Compound & System & Theory & Remark & Result \\
\hline
a-Hf$_{0.6}$Ti$_{0.4}$O$_{2}$/4H-SiC gate stack & - & r2SCAN & a learned potential made the glass & gate insulator density ρ$_{ins}$ 6.734 g/cc; electronic dielectric constant of the gate insulator 4.366 \\
cobalt disilicide contact to silicon(110), with Mo segregation & - & r2SCAN with HSE06 band edges & this method failed its lab check & n-type barrier height 0.51 eV; p-type barrier height 0.61 eV \\
a-HfO$_{2}$ covered by largely disordered magnesium, with 2 O/nm² at the interface & - & r2SCAN with HSE06 band edges & a learned potential made the glass; doubtful & p-type barrier height 4.581 eV \\
cubic YMg(100)/orthorhombic strontium bismuth tantalate (100) & - & r2SCAN+rVV10 & this method failed a lab check: work of separation & work of separation per unit area 5.23 J/m2 \\
cubic LaMg(100)/cubic barium sulfide (100) & - & r2SCAN+rVV10 & this method failed a lab check: work of separation & work of separation per unit area 0.73 J/m2 \\
cubic zirconia(110)/monoclinic niobium pentoxide (100) junction & - & r2SCAN+rVV10 with HSE06 band edges & - & valence band offset (ZrO$_{2}$ relative to Nb$_{2}$O$_{5}$) -0.17 eV; conduction band offset (ZrO$_{2}$ relative to Nb$_{2}$O$_{5}$) 0.71 eV \\
cubic ruthenium aluminide (111)/trigonal hafnium diselenide (0001) & - & r2SCAN+rVV10 with HSE06 band edges & this method failed a lab check: a barrier's change between two metals on one substrate & n-type barrier height 0.16 eV; p-type barrier height 0.84 eV \\
tetragonal Ga$_{2}$AsP(001) [zincblende (100)]/hexagonal Al$_{5}$C$_{3}$N(0001) & - & r2SCAN+rVV10 & - & work of separation per unit area 0.89 J/m2; minimum interfacial distance 2.06 Å; dipole-induced potential shift at the interface 1.23 eV \\
I4/mmm Ba2SnO4(001) on Fm-3m PbS(100) & - & r2SCAN+rVV10 & - & work of separation per unit area 0.88 J/m2; minimum interfacial distance 2.69 Å; dipole-induced potential shift at the interface -2.06 eV \\
tetragonal silver indium sulfide (110)/tetragonal AlInAs$_{2}$(112) [zincblende (110)] junction, coincidence cell 2 & - & r2SCAN+rVV10 with dielectric-dependent hybrid r2SCAN band edges & not checked against measurements & valence band offset (AgInS$_{2}$ relative to AlInAs$_{2}$) -0.87 eV; conduction band offset (AgInS$_{2}$ relative to AlInAs$_{2}$) -0.71 eV \\
Sb on Ge(001) & - & r2SCAN with HSE06 band edges & - & n-type barrier height 0.42 eV; p-type barrier height 0.23 eV \\
amorphous NbYO4 on GaN & - & dielectric-dependent PBE0 & a learned potential made the glass & theoretical insulator band gap 5.452 eV \\
a-Y$_{0.9}$Al$_{0.1}$O$_{1.29}$N$_{0.14}$/4H-SiC gate stack & - & r2SCAN with hybrid band edges & a learned potential made the glass; this method failed a lab check: barrier for electrons & conduction band offset (barrier for electrons) -0.128 eV \\
crystalline HfTiN2 on amorphous HfSiO4 with 2 O/nm² between them & - & r2SCAN & a learned potential made the glass & workfunction of the detached gate metal 4.794 eV; work per unit area to separate the interface without relaxation 2.987 J/m2 \\
HfSi on Si(001), with segregated W & - & r2SCAN with HSE06 band edges & this method failed its lab check & n-type barrier height 0.44 eV; p-type barrier height 0.68 eV \\
Pm-3m NiAl(110) on I-42d CuGaTe2(110) & - & r2SCAN+rVV10 & this method failed a lab check: work of separation & work of separation per unit area 1.18 J/m2 \\
ScCu$_{2}$Ga contact to 3C-SiC(110) & - & r2SCAN with HSE06 band edges & this method failed its lab check & n-type barrier height 0.78 eV; p-type barrier height 1.44 eV \\
tin contact to O-terminated diamond(110) & - & r2SCAN with HSE06 band edges & this method failed its lab check & n-type barrier height 3.85 eV; p-type barrier height 1.45 eV \\
cubic copper(I) iodide (110)/cubic cadmium selenide (110) junction & - & HSE06 & not checked against measurements & valence band offset (CuI relative to CdSe) 0.87 eV; conduction band offset (CuI relative to CdSe) 2.03 eV \\
triclinic In$_{4}$Sn$_{3}$O$_{12}$(001)/rhombohedral KLaTe$_{2}$(0001) junction & - & r2SCAN+rVV10 with HSE06 band edges & - & valence band offset (In$_{4}$Sn$_{3}$O$_{12}$ relative to KLaTe$_{2}$) -2.93 eV; conduction band offset (In$_{4}$Sn$_{3}$O$_{12}$ relative to KLaTe$_{2}$) -2.11 eV \\
cobalt aluminide (110) on top of β-gallia-structured alumina(100) & - & r2SCAN+rVV10 & this method failed a lab check: a work of adhesion's change between two substrates & interface separation energy 0.47 J/m2; adhesion work (no more than twice the surface energy of the metal) 0.47 J/m2; Young–Dupré contact angle 145 degrees \\
hexagonal beryllium oxide (10-10)/β-Mo$_{2}$N(100) & - & r2SCAN+rVV10 & this method missed its lab check & bulk static dielectric constant of the film material along the film normal 6.71; bulk-crystal electronic permittivity of the film material in the film's out-of-plane direction 2.95 \\
cubic LaPt$_{2}$(111)/trigonal BaMg$_{2}$Bi$_{2}$(0001) & - & r2SCAN+rVV10 & - & minimum interfacial distance 2.62 Å; dipole-induced potential shift at the interface -1.07 eV \\
interfacial Sc_Ni in NiGe(101)/Ge(111) & incorporated dose: 1.79x10^14 at/cm2 & r2SCAN & another sort of site lies lower; a nearly equal site gives another shift; the Fermi level reaches a band edge; a lone dopant may differ; an idealized interface; this method failed its lab check & change in electron barrier height upon doping 0.09 eV \\